ordered Sc0.25In0.75N (space group P3m1), -1.6% biaxial strain in the (0001) plane / PET-MAD-S 1.6 (machine-learned potential) / ΔE vs. the undeformed cell: 6.004 meV atom⁻¹ / mean in-plane stress (negative in compression): -3.979 GPa
CoNiSi2 (cobalt nickel silicide) (space group Pmn21), +2% biaxial strain in the (001) plane, other dimensions held / PBEsol / average nearest-neighbor distance: 2.281 Å / smallest first-neighbour distance of cobalt: 2.294 Å / distance from Co to its farthest first-shell neighbor: 2.733 Å
AgBiO2 (silver bismuth oxide) (space group C2/m), +1.2% uniaxial strain along [001] / PBEsol / distance from Ag to its farthest first-shell neighbor: 2.041 Å / average transverse strain: -0.306 %
LaLuTa2O8 (lanthanum lutetium tantalum oxide) (space group C2) / PBE / directional harmonic mean hole mass ⟨1/mh*⟩⁻¹: 2.071 m₀
HfSnSi2O8 (space group I-4m2) / r2SCAN (remark: doubtful: it includes the strain energy of another functional's geometry) / ΔEf: -2.93 eV per atom
Mo6PbS8 (molybdenum lead sulfide) (space group R-3), +3% biaxial strain in the (0001) plane / PBEsol / lattice parameter a: 9.359 Å / c-axis lattice parameter: 11.30 Å / crystal density: 6.039 g/cc / average nearest-neighbor distance: 2.426 Å / smallest first-neighbour distance of molybdenum: 2.375 Å / distance from Mo to its farthest first-shell neighbor: 2.713 Å; vs experimental value: unstrained Mo6PbS8 (Chevrel, R-3): density = 6.18 g/cm³; unstrained Mo6PbS8 (rhombohedral, R-3): a = 9.2, c = 11.43 Å (hexagonal axes)
GaInN2 (space group C2/m) / PBEsol / atomic volume: 11.3 Å³/atom
Sr2PbSnO6 (strontium lead tin oxide) (space group C2/m) / HSE06@PBE / theoretical band gap: 1.84 eV
SrCaSbI (space group Pmmm) / PET-OMAD-S (machine-learned potential) / softest optical mode frequency at q = 0 (negative if unstable): 43.81 cm⁻¹
In4GaAlSb6 (space group Cm), +3% uniaxial strain along [100] / PBEsol / lattice parameter a: 20.25 Å / b-axis length: 4.479 Å / c-axis lattice parameter: 8.984 Å / crystal density: 5.391 g/cc / average nearest-neighbor distance: 2.737 Å / smallest first-neighbour distance of aluminum: 2.692 Å
intermetallic TaPt3 (space group Pmmn), -3% biaxial strain in the (001) plane, other dimensions held / r2SCAN / electronic density of states near the Fermi level (within about 0.2 eV): 0.499 states/eV per atom / ΔE vs. the undeformed cell: 63.48 meV atom⁻¹ / mean in-plane stress (negative in compression): -23.51 GPa
InGaO3 (indium gallium oxide) (space group R-3), +1.6% biaxial strain in the (0001) plane, other dimensions held / PBE+D3(BJ) / electron effective mass m*: 0.16 m₀